Calculated properties

Zinc incorporated on the zirconium sublattice (Zn<sub>Zr</sub>) in cubic perovskite barium zirconate (site fraction 1/8) was studied in DFT (r2SCAN), where its lattice constant a equals 4.193 Å, its mean distance from the doped site to its 6 nearest neighbours equals 2.104 Å and its change in volume per atom equals -0.955 %.
Sb substituting for Si (site 3 of 3) in Ti3Ta3Si4 [C2] (1 in 12) was studied in DFT-PBEsol, where its substitution energy equals 2.09 eV.
Within PBEsol+D3(BJ), a neutral indium monovacancy (V<sub>In</sub>) (site 4 of 4) in In<sub>2</sub>AlPAs<sub>2</sub> [P1] (24-site supercell, all Δμ = 0 relative to the elemental phases) (remark: doubtful: it includes the strain energy of another functional's geometry) is found to have a formation energy of 3.76 eV.
Within OFR2, a neutral aluminum interstitial (Al<sub>i</sub>) in CaPtAuAl<sub>2</sub> [P4/nmm] (30-site supercell, all Δμ = 0 relative to the elemental phases) (remark: doubtful: it includes the strain energy of another functional's geometry) is found to have a formation energy of 0.94 eV.
The (1 0 1) surface plane of diiron silicide [P4/mmm] (d<sub>slab</sub> = 10.5 Å) was studied in BEEF-vdW, where its density of states within about 0.2 eV of the Fermi level equals 0.709 states/eV per atom, its spin polarisation near the Fermi level equals -12.49 % and its largest spin moment on one atom equals 2.637 μB.
Cs<sub>6</sub>Na<sub>3</sub>Ir<sub>3</sub>OCl<sub>17</sub> [P1] was studied in hybrid DFT (HSE06), where its computed widest gap near the Fermi level equals 2.179 eV, its computed gap between filled and empty levels equals 2.179 eV and its largest spin moment on one atom equals 0.549 μB.
Within PET-OMat-S (machine-learned potential), zinc incorporated on the aluminum sublattice (Zn<sub>Al</sub>) (site 3 of 3) in SrAl<sub>12</sub> [C2/m] (site fraction 1/24) is found to have a substitution energy of -0.01 eV.
Gallium incorporated on the aluminum sublattice (Ga<sub>Al</sub>) (site 1 of 6) in Ni<sub>3</sub>CuAl<sub>6</sub> [P3m1] (4.17% Ga doping) was studied in r²SCAN+rVV10, where its density of states within about 0.4 eV of the Fermi level equals 0.214 states/eV per atom.